First-principles data

(100) surface of silicon, initially bare with p(2×2) buckled dimers, after addition of 13.5 fluorine atoms per square nanometer, one impact of a neutral 50 eV Ar atom, incident at 30° from the normal, on a line that passes 1.53 Å from F 1.0 Å above the top and 1.74 Å from F 0.9 Å above the top, slab at 0 K by PBEsol on r²SCAN geometries (remark: not checked against measurements; a longer run might end differently; one trajectory, not a mean) → lasting energy change (of the relaxed slab and whatever left it, at rest, over the untouched slab and the free projectile) 4.99 eV